{"compound": "MgPtAu₂O₄", "space_group": "P2/m", "method": "HSE06 + SOC", "relaxation-time-normalized electrical conductivity of the undoped crystal at 600 K [×10¹⁸ per Ω m s]": 0.0042, "relaxation-time-normalized electrical conductivity of the undoped crystal at 900 K [×10¹⁸ per Ω m s]": 0.087}
{"compound": "Y₂CrN₄", "space_group": "P2₁/m", "method": "r2SCAN + SOC", "undoped electrical conductivity over relaxation time along the best-conducting direction at 900 K [×10¹⁸ per Ω m s]": 0.0023, "intrinsic conductivity per relaxation time σ/τ at 900 K along the second most conductive axis [×10¹⁸ per Ω m s]": 0.0010, "σ/τ (no doping, third principal direction, T = 900 K) [×10¹⁸ per Ω m s]": 0.00059}
{"compound": "TeSe", "space_group": "P1", "method": "HSE06 + SOC", "undoped electrical conductivity over relaxation time along the best-conducting direction at 600 K [×10¹⁸ per Ω m s]": 0.0018, "undoped electrical conductivity over relaxation time along the best-conducting direction at 900 K [×10¹⁸ per Ω m s]": 0.067, "intrinsic conductivity per relaxation time σ/τ at 600 K along the second most conductive axis [×10¹⁸ per Ω m s]": 0.00097, "intrinsic conductivity per relaxation time σ/τ at 900 K along the second most conductive axis [×10¹⁸ per Ω m s]": 0.034, "σ/τ (no doping, third principal direction, T = 600 K) [×10¹⁸ per Ω m s]": 0.00079, "σ/τ (no doping, third principal direction, T = 900 K) [×10¹⁸ per Ω m s]": 0.027}
{"compound": "HgCdTeS", "space_group": "R3m", "method": "HSE06 + SOC", "intrinsic σ/τ along the a axis at 300 K [×10¹⁸ per Ω m s]": 0.42, "intrinsic σ/τ along the a axis at 600 K [×10¹⁸ per Ω m s]": 1.4, "intrinsic σ/τ along the a axis at 900 K [×10¹⁸ per Ω m s]": 2.6, "c-axis electrical conductivity per relaxation time σ/τ of the undoped material at 300 K [×10¹⁸ per Ω m s]": 0.12, "c-axis electrical conductivity per relaxation time σ/τ of the undoped material at 600 K [×10¹⁸ per Ω m s]": 0.56, "c-axis electrical conductivity per relaxation time σ/τ of the undoped material at 900 K [×10¹⁸ per Ω m s]": 1.2}